DFT results

1. FeV2O6 (C2/c): r2SCAN+U lowest optic-mode frequency ω_opt,min 66 1/cm
2. PPrRh2 (Cmcm): DFT-r2SCAN (remark: 4f moments left out) magnetization M 0.00 μB/atom
3. As4Pr5S(001) surface (I4/m): DFT-r2SCAN surface energy γ 0.67 J m⁻²
4. FeGaMgO4 (Imma): r2SCAN+U elastic shear modulus 79 GPa, Young's modulus 207 GPa
5. BFMg2O3 (Pnma): DFT-PBEsol ρ 3.07 g cm⁻³, decomposition energy ΔE_d (compound minus competing phases) 7 meV per atom
6. AlInSb2 (P-4m2), temperature: 300: DFT-PBEsol phonon contribution to the thermal conductivity along c at room temperature (Peierls–Boltzmann equation, GGA-PBEsol) 11.57 W/m-K
7. Sn2Te3 (R-3m): DFT-r2SCAN bulk elastic modulus 24 GPa
8. CInNb2 MAX phase: DFT-r2SCAN minimum over directions of the r2SCAN phonon-limited resistivity ρ at room temperature 20.02 uOhm cm
9. Co4Fe3Ge (P4/mmm): r2SCAN, with independent particles film k at 193 nm 1.82, real part of the film's complex refractive index at 193 nm 1.81, layer thickness d (OD = 3, λ = 193 nm) 59 nm
10. inverse spinel Fe2NiO4 (Imma), start: r²SCAN: spin-polarised G0W0 from r2SCAN (with PBEsol+U's spin-orbit coupling added) r2SCAN+G0W0 band gap with SOC 1.88 eV, splitting between majority- and minority-spin CBMs in r²SCAN-based G0W0 with spin-orbit interaction 0.76 eV, spin-orbit-corrected offset of the lowest empty d level above E_C in single-shot GW starting from r2SCAN 0.00 eV
11. CdSeTeZn (R3m): Boltzmann equation in r2SCAN+rVV10 Wigner coherence term as a fraction of the total lattice thermal conductivity at room temperature (r2SCAN, Boltzmann transport) 1.07 %, ratio of κ_L in the most conductive direction to that in the least conductive at room temperature (Boltzmann transport, r²SCAN) 1.12, lattice contribution to the thermal conductivity along the least conducting axis at room temperature, calculated by solving the BTE with the r²SCAN functional 6.23 W/m-K, mean phonon Γ/ω at room temperature (r2SCAN BTE) 1.88 %, orientation-averaged phonon thermal conductivity at room temperature from r²SCAN Boltzmann transport calculations 6.72 W/m-K
12. Ge5Pt3Y2 (Cmc2_1): DFT-r2SCAN ρ 10.21 g cm⁻³, decomposition energy ΔE_d (compound minus competing phases) 41 meV per atom, cohesive energy 5.27 eV per atom, total density of states (TDOS) at E_F 0.27 per eV per atom
13. B20 RuGe (P213): DFT-HSE06 formation energy per atom -0.46 eV per atom
14. Nb2Si3Zr3 (P6_3/mcm): DFT-r2SCAN ρ 6.29 g cm⁻³, decomposition energy ΔE_d (compound minus competing phases) 16 meV per atom, cohesive energy 6.35 eV per atom, total density of states (TDOS) at E_F 0.54 per eV per atom
15. rock-salt CaTe (Fm-3m): r2SCAN+rVV10 r2SCAN-BTE κ_l ∥ a at room temperature 11.62 W/m-K, phonon thermal conductivity along b at room temperature from r²SCAN Boltzmann transport calculations 11.62 W/m-K, c-axis lattice thermal conductivity at room temperature from the Boltzmann transport equation with r2SCAN 11.62 W/m-K, MFP below which phonons contribute 50% of κ_lat at room temperature (r²SCAN, BTE) 49.5 nm, κ_L (avg., isotopically pure, 300 K, r2SCAN-BTE) 12.13 W/m-K, r2SCAN BTE 4ph share of heat-carrying phonon scattering at room temperature 12.8 %
16. BiSb3Te6 (Pm): r2SCAN+rVV10 r2SCAN-BTE κ_l ∥ a at room temperature 1.63 W/m-K, phonon thermal conductivity along b at room temperature from r²SCAN Boltzmann transport calculations 1.79 W/m-K, c-axis lattice thermal conductivity at room temperature from the Boltzmann transport equation with r2SCAN 0.56 W/m-K, MFP below which phonons contribute 50% of κ_lat at room temperature (r²SCAN, BTE) 27.8 nm, κ_L (avg., isotopically pure, 300 K, r2SCAN-BTE) 1.31 W/m-K, r2SCAN BTE 4ph share of heat-carrying phonon scattering at room temperature 7.7 % [measured: Bi0.5Sb1.5Te3 (alloy, R-3m): thermal conductivity = 1.4 W/(m K) (polycrystal, in the basal plane, 298 K, p-type, nominal composition, melt-grown, along freezing direction, approximate), thermal conductivity = 0.9 W/(m K) (along c, 298 K)]
17. Ag2BGaSe4 (I-4), temperature: 600, bands: hse06, carriers: holes, doping: 19: AMSET without the carriers' screening of phonons (r2SCAN's bands fitted to HSE06's, with spin-orbit coupling) AMSET thermopower at 600 K for 10¹⁹ cm⁻³ hole doping 512 μV/K, maximum p-type power factor at 600 K from AMSET 17.6 μW/(cm K²), AMSET best-axis power factor S²σ at optimal hole doping at 600 K 22.6 μW/(cm K²), AMSET peak σS² along the most favorable axis divided by σS² along the least favorable axis at equal p-type doping and 600 K 2.9, p-type zT_max at 600 K for an assumed κ_lat 0.69
18. zinc-blende BePo (F-43m): DFT-r2SCAN maximum electromechanical coupling coefficient k_t² 1.4 %, maximum longitudinal piezoelectric strain coefficient 4.2 pC/N, highest longitudinal piezoelectric stress constant 0.36 C/m2, largest transverse piezoelectric stress coefficient e31,f of a film clamped in plane 0.31 C/m2, maximum piezoelectric voltage constant g_33 47.7 mV m/N, maximum piezoelectric energy-harvesting FOM (e31,f)²/(ε_0ε_r) 1.1 GPa
19. Pr3Cu4Si4 (Immm), (110) surface: DFT-r2SCAN vacuum work function 3.35 eV
20. InRhSc2 (P4/mmm): isotropic Eliashberg theory in r2SCAN T_c from the isotropic Eliashberg equations using r2SCAN with any SOC correction applied 1.9 K
21. AuTaO4 (P-1), temperature: 300, grain: 20: Boltzmann equation in PET-OMat, on a structure that the potential relaxed and DFT didn't κ_C/(κ_P + κ_C) at room temperature (phonon BTE, ML potential) 1.04 %, four-phonon scattering rate normalized to the total rate for heat-carrying phonons at room temperature (BTE with MLP force constants) 4.1 %, phonon MFP at 50% of cumulative κ_L at room temperature from the Boltzmann transport equation with an MLIP 91.9 nm, phonon thermal conductivity along a at room temperature from the BTE with MLIP force constants 10.46 W/m-K, lattice thermal conductivity along the b axis at room temperature from the Boltzmann transport equation with a machine-learning potential 14.07 W/m-K, MLIP-based BTE lattice thermal conductivity along c at room temperature 10.35 W/m-K
22. AlPSZn (R3m): r2SCAN+rVV10 r2SCAN-BTE κ_l ∥ a at room temperature 24.05 W/m-K, phonon thermal conductivity along b at room temperature from r²SCAN Boltzmann transport calculations 24.05 W/m-K, c-axis lattice thermal conductivity at room temperature from the Boltzmann transport equation with r2SCAN 20.72 W/m-K, MFP below which phonons contribute 50% of κ_lat at room temperature (r²SCAN, BTE) 162.0 nm, κ_L (avg., isotopically pure, 300 K, r2SCAN-BTE) 23.85 W/m-K, r2SCAN BTE 4ph share of heat-carrying phonon scattering at room temperature 8.5 %
23. Ag4Ba5Mg4 (I4/m): DFT-r2SCAN mean atomic volume 32.7 Å³/atom
24. CuAu-I-type MnPt(101) surface: DFT-r2SCAN surface energy γ 1.76 J m⁻²
25. Hf2N4Y3 (P-3m1): rev-vdW-DF2 formation energy per atom -1.70 eV per atom
26. AlCu2InS2Se2 (P1): perturbation theory (r2SCAN) ε_inf specified in the AMSET settings 7.6
27. BiTe4Y5 (Immm): r2SCAN+rVV10 bulk elastic modulus 67 GPa
28. Te2Zr3 (I4/mmm): r2SCAN, for the best-conducting or the mean polarisation (remark: above a zero of ε1 at 0.82 eV that is too damped to count) lowest plasmon resonance energy (max-conductivity or avg. polarization) 17.73 eV
29. IrLaSr (P2_1/m): DFT-r2SCAN mean atomic volume 32.1 Å³/atom
30. GdMoO6Sr2 (P2_1/c): r2SCAN+U α_V/3 (r2SCAN+U, full QHA, 300 K) 7.4 ppm/°C, degree of cancellation of the positive thermal expansivity contribution by negative-γ phonon modes at room temperature (Hubbard-corrected r2SCAN) 1 %
31. Al2OY6 (Fm-3m): DFT-r2SCAN formation energy per atom -0.86 eV per atom
32. Ti2SnO6 (P-31m): G0W0 from r2SCAN (with r2SCAN's spin-orbit coupling added) computed minimum direct band gap (G0W0+SOC) 4.14 eV, lowest direct bandgap relative to the fundamental bandgap (one-shot GW with spin-orbit interaction) 0.49 eV